Computed values

crystal	space group	functional	L* value	a* coordinate in CIELAB color space	CIELAB b* (+ yellow, − blue)	CIELAB chroma
tetragonal BaMg<sub>4</sub>Zn<sub>4</sub>	P4<sub>2</sub>/nmc, #137	r2SCAN	85	0.00	-3	3
MnIrPd6	Fm-3m	r2SCAN	84	2	6	6
PdSiP	C2/m	r2SCAN	70	0.00	4	4
tetragonal AuGa<sub>2</sub>Li<sub>2</sub>Mg<sub>2</sub>Pd	P-4m2, #115	r2SCAN	84	13	48	50
tetragonal IrTi	-	r2SCAN	79	-2	0.00	2
monoclinic Ag<sub>2</sub>Au<sub>6</sub>In	C2/m, #12	r2SCAN	89	4	19	20
BaCu2As2	I4/mmm	r2SCAN	63	1	4	4
rhombohedral AuCu<sub>2</sub>Sc<sub>4</sub>Zn	R-3m, #166	r2SCAN	68	6	4	7